| Compound | Case | Method | Remark | Result |
|---|---|---|---|---|
| amorphous In-Ga-Zn oxide (In:Ga:Zn = 1:3:2) | O atom (bonded to 1 In and 2 Ga; 3.78 Å from the defect) at interstitial H (charge -1; as a hydroxyl; nearest metals Zn at 2.3 Å, Zn at 2.4 Å, Ga at 2.6 Å, In at 2.6 Å and In at 3.0 Å) | r²SCAN | such values missed their lab check; a learned potential made the glass; metals trap two of the electrons, and in HSE06 such forms are almost never as stable as charge +1 | ¹⁷O C_Q 5.05 MHz; quadrupole asymmetry parameter η 0.62 |
| a-In-Zn-O (cation ratio In:Zn = 1:5) | O atom (bonded to 2 In and 1 Zn at 1.94 to 2.25 Å), pristine structure from quench run 6 | r²SCAN | such values missed their lab check; a learned potential made the glass | ¹⁷O C_Q -2.56 MHz; quadrupole asymmetry parameter η 0.89 |
| a-Ga-Zn-O (cation ratio Ga:Zn = 2:1) | O atom (bonded to 2 Ga and 2 Zn; 2.51 Å from the defect) at an O vacancy holding two H (charge 0; as two H on metals; the missing O was bonded to 2 Ga and 2 Zn; nearest metals Ga at 2.2 Å, Ga at 2.4 Å, Zn at 2.5 Å, Zn at 2.6 Å and Ga at 3.6 Å) | r²SCAN | such values missed their lab check; a learned potential made the glass | ¹⁷O C_Q -3.24 MHz; quadrupole asymmetry parameter η 0.30 |
| amorphous In-Ga-Zn-O (In:Ga:Zn = 1:4:1) | O atom (bonded to 3 Ga; 2.56 Å from the defect) at an O vacancy holding one H (charge +1; as H on metal; the missing O was bonded to 2 Ga and 1 Zn; nearest metals Zn at 1.6 Å, Ga at 1.7 Å, Ga at 3.1 Å, Ga at 3.1 Å and Ga at 3.3 Å) | HSE06 on r2SCAN geometries | such values missed their lab check; a learned potential made the glass | ¹⁷O C_Q 5.66 MHz |
| a-Ga-Zn-O (cation ratio Ga:Zn = 1:1) | O atom (bonded to 1 Ga and 3 Zn at 1.88 to 2.34 Å), pristine structure from quench run 4 | HSE06 on r2SCAN geometries | such values missed their lab check; a learned potential made the glass | ¹⁷O C_Q 2.64 MHz |
| amorphous In-Ga-Zn-O (In:Ga:Zn = 1:3:6) | O atom (bonded to 2 Ga and 2 Zn; 3.05 Å from the defect) at an O vacancy (charge +2; the missing O was bonded to 1 Ga and 3 Zn; nearest metals Zn at 1.7 Å, Ga at 2.3 Å, Ga at 2.6 Å, Zn at 2.8 Å and Zn at 2.8 Å) | r²SCAN | such values missed their lab check; a learned potential made the glass; includes a lasting rearrangement of the glass; the sign means little, as η is near 1 | ¹⁷O C_Q -1.74 MHz; quadrupole asymmetry parameter η 0.98 |
| amorphous In-Ga-Zn-O (In:Ga:Zn = 2:1:2) | O atom (bonded to 1 In, 1 Ga and 2 Zn; 3.54 Å from the defect) at interstitial H (charge -1; as a hydroxyl; nearest metals In at 2.7 Å, Zn at 2.7 Å, Zn at 2.7 Å, Ga at 2.9 Å and Zn at 3.0 Å) | HSE06 on r2SCAN geometries | such values missed their lab check; a learned potential made the glass; metals trap two of the electrons, and in HSE06 such forms are almost never as stable as charge +1; includes a lasting rearrangement of the glass | ¹⁷O C_Q -2.76 MHz |
| a-In-Ga-O (cation ratio In:Ga = 2:1) | O atom (bonded to 2 In and 1 Ga; 2.90 Å from the defect) at interstitial H (charge -1; as a hydroxyl; nearest metals In at 2.1 Å, In at 2.4 Å, In at 2.4 Å, In at 2.7 Å and In at 2.8 Å) | HSE06 on r2SCAN geometries | such values missed their lab check; a learned potential made the glass; the structure isn't a minimum in HSE06; it may ionize in a larger cell; metals trap two of the electrons, and in HSE06 such forms are almost never as stable as charge +1 | ¹⁷O C_Q 4.11 MHz |
| a-Ga-Zn-O (cation ratio Ga:Zn = 5:1) | O atom (bonded to 2 Ga and 1 Zn; 1.72 Å from the defect) at an O vacancy holding two H (charge +2; as one H on metal and a hydroxyl; the missing O was bonded to 3 Ga; nearest metals Ga at 1.9 Å, Ga at 2.0 Å, Ga at 2.1 Å, Zn at 3.0 Å and Ga at 3.1 Å) | HSE06 on r2SCAN geometries | such values missed their lab check; a learned potential made the glass | ¹⁷O C_Q 4.45 MHz |
| a-In-Zn-O (cation ratio In:Zn = 5:1) | O atom (bonded to 4 In; 3.70 Å from the defect) at an O vacancy holding two H (charge 0; as two H on metals; the missing O was bonded to 3 In; nearest metals In at 2.0 Å, In at 2.1 Å, In at 2.2 Å, In at 3.3 Å and Zn at 3.3 Å) | HSE06 on r2SCAN geometries | such values missed their lab check; a learned potential made the glass | ¹⁷O C_Q 2.16 MHz |
| a-InGaZnO4 cooled at a rate of 3 × 10¹² K/s | O atom (of a hydroxyl; neighbours Ga at 1.90 Å (which has 4 O), Zn at 2.03 Å (4 O), Zn at 2.15 Å (5 O); H at 1.022 Å; 1.02 Å from the defect) at interstitial H (charge -1; as a hydroxyl; nearest metals Ga at 2.3 Å, Zn at 2.4 Å, Zn at 2.5 Å, Zn at 2.6 Å and In at 2.6 Å) | HSE06 on r2SCAN geometries | such values missed their lab check; a learned potential made the glass; it may ionize in a larger cell; metals trap two of the electrons, and in HSE06 such forms are almost never as stable as charge +1; the sign means little, as η is near 1 | ¹⁷O C_Q 3.89 MHz; quadrupole asymmetry parameter η 0.87 |
| amorphous In-Ga oxide (In:Ga = 1:5) | O atom (bonded to 1 In and 2 Ga at 1.82 to 2.38 Å), defect-free, quenched sample 4 | HSE06 on r2SCAN geometries | such values missed their lab check; a learned potential made the glass | ¹⁷O C_Q -4.89 MHz |
| a-In-Ga-O (cation ratio In:Ga = 1:2) | O atom (bonded to 3 Ga; to 1 In and 3 Ga without the defect; 2.53 Å from the defect) at an O vacancy (charge 0; the missing O was bonded to 3 Ga; nearest metals Ga at 1.6 Å, Ga at 1.7 Å, Ga at 2.3 Å, Ga at 2.9 Å and Ga at 3.1 Å) | r²SCAN | such values missed their lab check; a learned potential made the glass | ¹⁷O C_Q 4.57 MHz; quadrupole asymmetry parameter η 0.66 |
| a-Ga-Zn-O (cation ratio Ga:Zn = 1:2) | O atom (bonded to 4 Zn; 3.67 Å from the defect) at an O vacancy (charge 0; the missing O was bonded to 4 Zn; nearest metals Zn at 1.4 Å, Zn at 1.4 Å, Zn at 1.7 Å, Zn at 3.1 Å and Zn at 3.4 Å) | HSE06 on r2SCAN geometries | such values missed their lab check; a learned potential made the glass | ¹⁷O C_Q 2.41 MHz |
| amorphous In-Ga-Zn oxide (In:Ga:Zn = 1:2:1) | O atom (bonded to 2 Ga and 1 Zn; 2.95 Å from the defect) at interstitial H (charge +1; as a hydroxyl; nearest metals Ga at 2.5 Å, In at 2.7 Å, In at 3.0 Å, Zn at 3.0 Å and Ga at 3.1 Å) | LAK on r2SCAN geometries | such values missed their lab check; a learned potential made the glass | ¹⁷O C_Q 4.58 MHz |
| a-In-Zn-O (cation ratio In:Zn = 1:2) | O atom (bonded to 3 In and 1 Zn; 3.03 Å from the defect) at an O vacancy (charge +2; the missing O was bonded to 3 In and 1 Zn; nearest metals In at 2.2 Å, Zn at 2.2 Å, In at 2.5 Å, In at 2.5 Å and Zn at 3.2 Å) | LAK on r2SCAN geometries | such values missed their lab check; a learned potential made the glass; includes a lasting rearrangement of the glass | ¹⁷O C_Q -1.34 MHz |
| a-In-Zn-O (cation ratio In:Zn = 2:1) | O atom (bonded to 2 In and 2 Zn; 3.95 Å from the defect) at an O vacancy holding one H (charge -1; as H on metal; the missing O was bonded to 3 In and 1 Zn; nearest metals In at 1.8 Å, In at 2.3 Å, Zn at 2.7 Å, In at 3.7 Å and In at 3.8 Å) | r²SCAN | such values missed their lab check; a learned potential made the glass; it may ionize in a larger cell; metals trap two of the electrons, and in HSE06 such forms are almost never as stable as charge +1; the sign means little, as η is near 1 | ¹⁷O C_Q -0.83 MHz; quadrupole asymmetry parameter η 1 |
| amorphous In-Ga-Zn-O (In:Ga:Zn = 10:1:1) | O atom (bonded to 3 In at 2.02 to 2.11 Å), pristine structure from quench run 6 | HSE06 on r2SCAN geometries | such values missed their lab check; a learned potential made the glass | ¹⁷O C_Q 4.31 MHz |
| a-In-Zn-O (cation ratio In:Zn = 1:3) | O atom (bonded to 1 In and 3 Zn at 1.95 to 2.25 Å), pristine structure from quench run 7 | HSE06 on r2SCAN geometries | such values missed their lab check; a learned potential made the glass | ¹⁷O C_Q -2.65 MHz |
| a-In-Ga-O (cation ratio In:Ga = 3:1) | O atom (bonded to 2 In and 2 Ga; to 2 In and 1 Ga without the defect; 3.87 Å from the defect) at an O vacancy (charge +2; the missing O was bonded to 3 In and 1 Ga; nearest metals In at 2.1 Å, In at 2.2 Å, In at 2.6 Å, Ga at 2.6 Å and In at 3.6 Å) | HSE06 on r2SCAN geometries | such values missed their lab check; a learned potential made the glass | ¹⁷O C_Q 2.76 MHz |
| a-In-Ga-O (cation ratio In:Ga = 1:1) | O atom (bonded to 2 In and 1 Ga; 2.91 Å from the defect) at interstitial H (charge +1; as a hydroxyl; nearest metals In at 2.6 Å, In at 2.6 Å, In at 3.0 Å, In at 3.4 Å and In at 3.4 Å) | LAK on r2SCAN geometries | such values missed their lab check; a learned potential made the glass | ¹⁷O C_Q 3.88 MHz |
| amorphous form of In2O3 | O atom (bonded to 4 In; 3.11 Å from the defect) at an O vacancy holding one H (charge +1; as H on metal; the missing O was bonded to 4 In; nearest metals In at 2.3 Å, In at 2.4 Å, In at 2.5 Å, In at 2.6 Å and In at 3.5 Å) | HSE06 on r2SCAN geometries | such values missed their lab check; a learned potential made the glass | ¹⁷O C_Q 1.55 MHz |
| amorphous In-Ga-Zn-O (In:Ga:Zn = 3:2:1) | O atom (bonded to 2 In and 1 Ga at 1.82 to 2.15 Å), pristine structure from quench run 5 | HSE06 on r2SCAN geometries | such values missed their lab check; a learned potential made the glass | ¹⁷O C_Q 3.85 MHz |
| amorphous In-Ga-Zn-O (In:Ga:Zn = 3:1:1) | O atom (bonded to 4 In; to 3 In, 1 Ga and 1 Zn without the defect; 1.73 Å from the defect) at an O vacancy (charge +2; the missing O was bonded to 4 In; nearest metals In at 2.2 Å, In at 2.4 Å, In at 2.5 Å, In at 2.8 Å and Zn at 3.3 Å) | r²SCAN | such values missed their lab check; a learned potential made the glass; includes a lasting rearrangement of the glass; the sign means little, as η is near 1 | ¹⁷O C_Q 1.00 MHz; quadrupole asymmetry parameter η 0.93 |